Computed values

1. Zn5Y (No. 191): PET-OMAD-S (machine-learned potential) shear modulus (Hill average) 50.08 GPa, Young's modulus (Hill average) 126.3 GPa, elastic constant C11 142.2 GPa, elastic constant C12 56.11 GPa, elastic constant C13 58.02 GPa, elastic constant C33 167.4 GPa